Crystal, Space group, Case, Functional, Remark, Result
A15 Nb3Au, -, "-3% uniaxial strain along [111], other dimensions held", DFT-r2SCAN, -, strain energy per atom 13.69 meV atom⁻¹; tension-positive uniaxial stress -8.372 GPa
Cd2ZnSeTe2, P3m1, +0.8% biaxial strain in the (10-10) plane, DFT-PBE, doubtful: it includes the strain energy of another functional's geometry, strain energy per atom -2.437 meV atom⁻¹
Si4Ge3C, P-43m, "+3% biaxial strain in the (111) plane, other dimensions held", PET-OMat-S (machine-learned potential), -, strain energy per atom 22.03 meV atom⁻¹; mean biaxial stress (tension positive) 5.989 GPa
ordered PbS0.5Se0.5, P4/mmm, +1.2% biaxial strain in the (001) plane, DFT-PBEsol, -, strain energy per atom 3.310 meV atom⁻¹; mean biaxial stress (tension positive) 1.694 GPa
rock-salt germanium selenide, Fm-3m, +1.5% biaxial strain in the (001) plane, revPBE, -, strain energy per atom 4.146 meV atom⁻¹; mean biaxial stress (tension positive) 1.856 GPa
Cu2O, Pn-3m, -1.2% biaxial strain in the (111) plane, PET-OMAD-S (machine-learned potential), -, strain energy per atom -0.576 meV atom⁻¹; mean biaxial stress (tension positive) 0.171 GPa
TaCoAl10, R-3, -2.4% biaxial strain in the (0001) plane, EAM (force field), doubtful: it relaxed to a cell whose proportions differ from the given one's by over 8%, strain energy per atom 11.32 meV atom⁻¹; mean biaxial stress (tension positive) -4.862 GPa
TiMoS4, P-6m2, +0.75% uniaxial strain along [1-100], DFT (LDA), -, strain energy per atom 0.586 meV atom⁻¹; tension-positive uniaxial stress 1.373 GPa
ordered Cd0.5Hg0.5S, R3m, +2.4% biaxial strain in the (0001) plane, PET-OMAD-S (machine-learned potential), -, strain energy per atom 8.361 meV atom⁻¹; mean biaxial stress (tension positive) 2.263 GPa
AuHgPb8, C222, +3% biaxial strain in the (010) plane, MACE-MPA-0 (machine-learned potential), -, strain energy per atom 2.519 meV atom⁻¹; mean biaxial stress (tension positive) 0.467 GPa
Rb2PbO3, Cmc2_1, -2% biaxial strain in the (001) plane, DFT-PBE, -, strain energy per atom 4.577 meV atom⁻¹; mean biaxial stress (tension positive) -1.681 GPa
In2AlGaN4, Cm, -1% biaxial strain in the (100) plane, GFN1-xTB (tight binding), -, strain energy per atom 1.661 meV atom⁻¹; mean biaxial stress (tension positive) -1.697 GPa
Ge6Sn2Se7Te, Pm, +1.5% biaxial strain in the (001) plane, MACE-MPA-0 (machine-learned potential), -, strain energy per atom 1.600 meV atom⁻¹; mean biaxial stress (tension positive) 0.552 GPa
tetragonal lanthanum vanadate, -, +2% biaxial strain in the (100) plane, PET-OMat-S (machine-learned potential), -, strain energy per atom 9.310 meV atom⁻¹; mean biaxial stress (tension positive) 4.552 GPa
Fe6PtNi, P4/mmm, +1% biaxial strain in the (001) plane, PET-OMat-S (machine-learned potential), doubtful: it relaxed to a cell whose proportions differ from the given one's by over 8%, strain energy per atom 0.347 meV atom⁻¹; mean biaxial stress (tension positive) 0.373 GPa
In6Se5S, -, "sheet, +2.4% biaxial strain in its plane", revPBE, -, strain energy per atom 6.519 meV atom⁻¹; mean in-plane stress (σxx + σyy)/2 (negative in compression) 1.340 N/m
La3NbO7, Cmcm, "-4.5% uniaxial strain along [100], other dimensions held", DFT-PBE, doubtful, strain energy per atom 24.83 meV atom⁻¹
ZrNbP, Pnma, -2.4% biaxial strain in the (001) plane, PET-MAD-S 1.6 (machine-learned potential), -, strain energy per atom 20.31 meV atom⁻¹; mean biaxial stress (tension positive) -8.269 GPa
Ni2PClBr2, -, "freestanding sheet, +3% uniaxial strain in its plane, at right angles to a shortest lattice vector", DFT-PBEsol, doubtful, strain energy per atom 3.730 meV atom⁻¹
Na2PdC2, P-3m1, "+2% biaxial strain in the (0001) plane, other dimensions held", DFT-PBE, -, strain energy per atom 1.777 meV atom⁻¹; mean biaxial stress (tension positive) 1.193 GPa
Ta5Ti2Ru7, P4/mmm, -0.75% biaxial strain in the (001) plane, PET-OMat-S (machine-learned potential), -, strain energy per atom 1.572 meV atom⁻¹; mean biaxial stress (tension positive) -2.175 GPa
arsenic pentafluoride, I4/m, "+1% biaxial strain in the (001) plane, other dimensions held", rev-vdW-DF2, -, strain energy per atom -0.017 meV atom⁻¹; mean biaxial stress (tension positive) 0.200 GPa
Al3P2As, P3m1, "-2.4% biaxial strain in the (0001) plane, other dimensions held", DFT-PBEsol, -, strain energy per atom 16.41 meV atom⁻¹; mean biaxial stress (tension positive) -5.331 GPa
MgZn5Se6, P3m1, +0.8% biaxial strain in the (10-10) plane, DFT (LDA), -, strain energy per atom 0.911 meV atom⁻¹; mean biaxial stress (tension positive) 0.912 GPa